We ran ωB97X-D3(BJ) on gaseous HfCl3(NC4H8) (name: trichloro(pyrrolidino)hafnium) and found that its zero-point energy is 3.359 eV.